Computed values

HSE06 run on ordered Na₀.₅Li₀.₅Ta₀.₅Nb₀.₅O₃ [R3] (remark: doubtful: it includes the strain energy of another functional's geometry) finished: energy of mixing from NaLiTa2O6 and NaLiNb2O6 in the R3 structure = -0.350 meV/atom